First-principles data

## Si-I, Au-C pair (Au_{Si}–C_{i}), q = -2, point group Cs
RPBE at r²SCAN's lattice results
average distance between the defect C and its 3 neighbouring Si atoms in a supercell of 64 lattice sites sampled at a single k-point: 1.833 Å